Computed values

formula & symmetry & case & method & remark & result \\
\hline
C40 TaSi₂ & #180 & orientation-averaged, single crystal, diffuse surface scattering (p = 0) & PBEsol + a Boltzmann size-effect model & not checked against measurements; its bulk resistivity comes from a calculation that missed its lab check & resistivity of a 5 nm wide square wire at 295 K 75.1 μΩ cm; resistivity of a 10 nm wide square wire at 295 K 54.4 μΩ cm; resistivity of a 20 nm wide square wire at 295 K 43.9 μΩ cm; resistivity of a 50 nm wide square wire at 295 K 37.8 μΩ cm \\
gas-phase EI fragmentation pathway MoCl₅(AsH₃) + e⁻ → MoCl₄(AsH₃) + Cl⁺ + 2e⁻ & - & - & r2SCAN-D4//ωB97X-D3(BJ) & not checked against measurements & 0 K thermochemical limit for the reaction 15.03 eV \\
non-crystalline InGaZnO₄ formed by cooling at 3 kelvin per picosecond & - & O atom (bonded to 2 Ga and 1 Zn; 2.88 Å from the defect) at interstitial H (charge +1; as a hydroxyl; nearest metals Ga at 2.3 Å, Ga at 2.7 Å, In at 2.8 Å, Zn at 2.9 Å and In at 3.0 Å) & r²SCAN & such values missed their lab check; a learned potential made the glass; includes a lasting rearrangement of the glass; the sign means little, as η is near 1 & C_Q(¹⁷O) 6.02 MHz; asymmetry parameter of the nuclear quadrupole interaction 0.91 \\
β-Si3N4(0001) with 6.0 NH2 and 6.0 NH per nm² & - & etch step (*N)2(*NH)SiBr + HF(g) → (*N)2SiBrF···*NH2 (HF adding across the Si-N back bond (to *NH)), 1.50 nm² cell & r2SCAN+rVV10 & - & E_HOMO − E_vac of the slab before reaction -4.57 eV; slab conduction band minimum (CBM) including surface states, relative to vacuum, before reaction -0.64 eV; change in the slab's outward dipole per simulation cell on going from the unreacted surface to the saddle point -0.07 e Å \\
amorphous SiO₂ with 4.1 OH/nm² & - & reaction O-H* + Ta(NtBu)(NMe2)3 → O-Ta(NtBu)(NMe2)2* + HNMe2 (Ta(NtBu)(NMe2)3 = (tert-butylimido)tris(dimethylamido)tantalum), supercell area of 1.45 nm² & r2SCAN+rVV10 & one patch of a glass that a learned potential made; the saddle may be that of another motion; the slab has a lower form & H–N separation at the saddle point for the bond that forms 1.07 Å; Ta–O separation at the saddle point for the bond that forms 3.28 Å; O–H separation at the saddle point for the bond that breaks 1.55 Å; Ta–N separation at the saddle point for the bond that breaks 2.21 Å; TS imaginary frequency (lower bound) 35 1/cm; zero-point energy of the transition state less that of the separated reactants 0.12 eV \\
clean Cu(111) & - & reaction Ru(tmm)(CO)3 → Ru(CO)3* + tmm* (Ru(tmm)(CO)3 = tricarbonyl(trimethylenemethane)ruthenium) at a full inhibitor layer of aniline (bound by aniline → C6H6N* + ½ H2; 5.4 per nm²), at a gas pressure of 10 Pa, in a 1.48 nm² simulation cell & transition-state theory on optB88-vdW//r2SCAN+rVV10 & not checked against measurements; a structure isn't fully relaxed; a surface atom is drawn up, over an unknown barrier; from a constrained structure, not a true saddle; its electronic state is in doubt; with estimated vibrations & Ea(from adsorbed state, 250 °C) in the Arrhenius rate law 3.23 eV; log10(k/s⁻¹) from the adsorbed state at 250 °C -17.9; log10 of the fraction of impinging molecules that react at 250 °C -32.1 \\
Mg substituting for one Rh atom at a depth of 4.3 Å in Rh(111) & - & - & r2SCAN+rVV10 on rescaled rev-vdW-DF2 geometries & the same calculation in rev-vdW-DF2 missed its lab check on pure metals; the slab may have a lower magnetic state & E_f(Mg_Rh) with respect to solid Mg and Rh -0.55 eV \\
zinc-blende SiGe & F-43m & vacancy of Si next to interstitial H, an ordered alloy, charge -2, spin 1/2, about Cs symmetry, nucleus: Si with 4 Ge at 2.41 to 2.47 Å, 2.47 Å from the atom with the most spin, mean of 2 alike & r2SCAN on HSE06 geometries & - & net unpaired spin inside the atomic Voronoi polyhedron 0.067 electrons \\